DFT results

Within CCSD(T)//ωB97X-D3(BJ), the splitting of SCl(g) into atomic sulfur and atomic chlorine (remark: not checked against measurements) is found to have a BDE at 0 K of 2.80 eV. Within CCSD(T)//ωB97X-D3(BJ), cleavage of the GeCl2(NH2)–NH2 bond in gas-phase GeCl2(NH2)2 (remark: not checked against measurements) is found to have a BDE at 0 K of 3.72 eV.